Computed values

* Ca3Pd9B2Ge (space group P-3, No. 147): r2SCAN+SOC density of states within about 0.4 eV of the Fermi level 0.322 states/eV per atom
* Pb2CdSe3(10-10) surface (space group P-3m1, No. 164), 7.3 Å thick: PET-OMat-S (machine-learned potential) surface energy 0.28 J/m2
* CsLaTe2(11-20) surface (space group R-3m, No. 166), 7.0 Å thick: PBEsol calculated band gap 1.19 eV
* Mg2Pd5Al (space group Pbam, No. 55): PET-OMat-S (machine-learned potential) bulk modulus 124 GPa
* BaMo2O6 (space group P-31m, No. 162): r²SCAN (remark: doubtful: the average over energy may be far from the value at the Fermi level itself, and can even change the other way) density of states within about 0.4 eV of the Fermi level 0.339 states/eV per atom
* AuAg (space group P-6m2), (11-20) surface, 7.1 Å film: PET-MAD-S 1.6 (machine-learned potential) surface energy 1.07 J/m2
* PtPd3Ge2Si2 (space group P4mm): PBEsol volume 14.8 Å³/atom
* SrHfO3 (space group R-3c, No. 167), neutral vacancy on the Hf sublattice (VHf), 30 atoms per supercell: HSE06 (remark: doubtful: the cell's symmetry or starting geometry may have kept it from a lower structure) calculated widest gap near the Fermi level 4.327 eV, calculated gap between filled and empty levels 0.000 eV, largest spin moment on one atom 0.508 μB; vs lab value: undoped SrHfO3 (cubic perovskite, Pm-3m): band gap 6.1 eV
* Mg3WPt12 (space group P4/mmm, No. 123), neutral vacancy on the Pt sublattice (VPt) (site 5 of 5), 32 atoms per supercell: MS-PBEl density of states within about 0.4 eV of the Fermi level 0.652 states/eV per atom
* LaScIn(100) surface (space group P4/nmm, No. 129), 9.4 Å thick: MS-PBEl (remark: doubtful: it includes the strain energy of another functional's geometry) surface energy 0.99 J/m2
* Y2RhNiAl (space group Imm2, No. 44): r²SCAN volume 19.4 Å³/atom
* VGa3 (space group I4/mmm, No. 139): PBEsol elastic constant C13 55.69 GPa, elastic constant C33 257.2 GPa, elastic constant C44 81.39 GPa, Poisson's ratio (Hill average) 0.219, longitudinal speed of sound in a polycrystal 5.744 km/s, transverse speed of sound in a polycrystal 3.446 km/s
* VW2GeSi5(100) surface (space group Fmm2, No. 42), 6.8 Å thick: r²SCAN calculated band gap 0.00 eV
* SrIr2Si2 (space group I4/mmm), neutral Ir vacancy, 25-atom cell, from the pure elements: PBEsol formation energy 2.50 eV
* ULa2O6 (space group P-3m1, No. 164): PBEsol formation energy -3.39 eV/atom
* MgY2O4 (space group Imma), neutral Mg vacancy, 28-atom cell: HSE06 net spin moment of the cell 2 μB, largest spin moment on one atom 0.429 μB
* Al5AsTe2Se2 (space group Immm): PBEsol bulk modulus 65 GPa
* SrCa3Ge2 (space group Pmc21), (010) surface, 9.0 Å film: HSE12s electron affinity 2.13 eV
* Cd2ZnSSe2 (space group Pm), neutral Cd vacancy (site 1 of 4), 48-atom cell: optB88-vdW calculated widest gap near the Fermi level 0.691 eV, calculated gap between filled and empty levels 0.000 eV
* NbV4Pt5(101) surface (space group P4/mmm, No. 123), 10.7 Å thick: SOGGA (remark: doubtful: the cells may differ in a second way, such as a distortion that only some of them made, so their differences needn't come from the stated change) density of states within about 0.2 eV of the Fermi level 1.041 states/eV per atom
* Zr3N2 (space group R-3c, No. 167): HSE06 density of states within about 0.4 eV of the Fermi level 0.355 states/eV per atom
* LaIrSbO(100) surface (space group P4/nmm, No. 129), 10.5 Å thick: LDA work function 3.80 eV
* MnRh6Al5 (space group Cmmm): r²SCAN volume 13.3 Å³/atom
* CsPb2Cl5(100) surface (space group Immm, No. 71), 6.5 Å thick: r²SCAN electron affinity 2.89 eV
* Ti3TaC2N2 (space group R-3m, No. 166), neutral H interstitial (H(i)), 32-atom simulation cell, with respect to the elemental phases: r²SCAN formation energy 1.76 eV
* Sc4AuSeS2 (space group P2/m, No. 10), neutral vacancy on the Se sublattice (VSe), 32 atoms per supercell: LDA density of states within about 0.4 eV of the Fermi level 0.624 states/eV per atom
* MgCdZn2Te4 (space group Pm, No. 6), neutral vacancy on the Zn sublattice (VZn) (site 1 of 2), 32 atoms per supercell: HSE06 (remark: doubtful: the moment doesn't fit the electron count, so bands are partly filled on this k-mesh) calculated widest gap near the Fermi level 1.837 eV, calculated gap between filled and empty levels 0.000 eV, net spin moment of the cell 1.5 μB, largest spin moment on one atom 0.185 μB
* TiCo2Si, film, in (110) orientation,, about 8 Å thick, with iron in place of the outermost cobalt: PBEsol mean distance to the nearest neighbour 2.368 Å, height between the outermost atoms 6.182 Å, distance from a replaced site to the nearest atom of the rest of the film 2.270 Å
* AuTlBr4 (space group C2/m), sheet, 1 layer: r²SCAN ionization energy 6.81 eV
* CaHfN2 (space group R-3m), Mg substituting for Ca, 1 in 16: r²SCAN substitution energy 1.04 eV
* VSn2Se6 (space group C2/m, No. 12), free-standing 2D crystal, 2 ML: HSE06+D3(BJ) largest spin moment on one atom 1.456 μB
* BaZrAs2O8 (space group P-3, No. 147): HSE12 calculated widest gap near the Fermi level 6.508 eV, calculated gap between filled and empty levels 6.508 eV